DFT results

Formula; Space group; Theory; Formation energy from the elements [eV per atom]
KPrGeSe4; P2_1; r2SCAN; -1.34
YbHfTa3Ge4; P21; r2SCAN; -0.61